DFT results

S_Sc substitutional defect at the coincidence-site interface of Al3Sc(111) and Ta-terminated WC-structured TaN(0001) (one solute per 0.87 nm² of interface, lattice-matched at 1:4 surface cells with a 0° twist, mismatch strain of -1.6% and -1.6% taken up by TaN) was studied in r²SCAN (remark: not checked against measurements; an idealized interface, with no sites tried inside the TaN; the host has moments that may be an artifact; the conductor would break within itself first), where its free-surface segregation energy from a substitutional site in bulk Al3Sc (negative if bound) (solute on the Al3Sc fracture surface) equals -2.15 eV.